Computed values

compound  symmetry  system  method  remark  electron effective mass [m_0]
Na2CuF4  P21/c  -  PBEsol  doubtful  4.28
TlGeI3  R3m, No. 160  uniaxial [0001] strain of +1.6%  r2SCAN  -  0.36